First-principles data

trigonal Bi2SrBaLi2 [P-3m1] by mBJ => computed excess of the least direct gap over the band gap in mBJ 0.25 eV
PbPtO3 [Cmcm] by mBJ => computed excess of the least direct gap over the band gap in mBJ 0.29 eV
rhombohedral InSrAsO [R3m] by mBJ => computed excess of the least direct gap over the band gap in mBJ 0.00 eV
TlCa2SbTe4 [Cmmm] by mBJ => computed excess of the least direct gap over the band gap in mBJ 0.02 eV